First-principles data

ScInN2 (I41/amd), at 15 GPa / r2SCAN+rVV10 / computed band gap 2.15 eV